DFT results

When a freestanding 1.19-nm-thick (111)-oriented thin film of zirconium mononitride in Fm-3m (9 atomic layers, Zr-terminated on both sides, T = 300 K, transport along [10-1]) is calculated with RPBE on rescaled r2SCAN geometries (remark: not checked against measurements), the ballistic conductance per width is 8.58 G₀/nm, the ballistic conductance per cross-sectional area is 0.555 ×10¹⁵ S/m², the ratio to the bulk's ballistic conductance per area is 0.498, the ratio to the bulk's conductivity (at the same constant relaxation time) is 0.196 and the share of the ballistic conductance in the majority spin channel is 40 %.